{"compound": "OH-terminated α-cristobalite SiO2(101) with 4.9 single Si-OH groups per nm²", "system": "band of the O-H stretch of OH bonded to Si (the higher in wavenumber of 2 such; one mode per cell) at the reacting site before the step La-O-H* + HfCl4 → La-O-HfCl3* + HCl (earlier: LaCp3 binds at O-H and loses Cp as CpH, then H2O replaces the grafted group's Cp with OH, releasing CpH (twice)), supercell cross-section 1.6 nm²", "method": "rev-vdW-DF2", "remark": "other bonds also changed, which the equation doesn't show", "average interatomic distance in the bonds that stretch [angstrom]": 0.971}